First-principles data

DFT-PBEsol gives a neutral arsenic vacancy (V$_\text{As}$) (site 2 of 3) in trigonal ordered AlP$_{0.5}$As$_{0.5}$ (P3m1, trigonal) (48-site supercell, all Δμ = 0 relative to the elemental phases) an E$_{form}$ of 3.68 eV.
SevenNet-0 (machine-learned potential) predicts that neutral indium on the titanium site (In$_\text{Ti}$) (site 1 of 2) in hexagonal Ti$_{4}$InAlN$_{2}$ (P$\bar{6}$m2, hexagonal) (32-site supercell, all Δμ = 0 relative to the elemental phases) has an E$_{form}$ of 3.27 eV.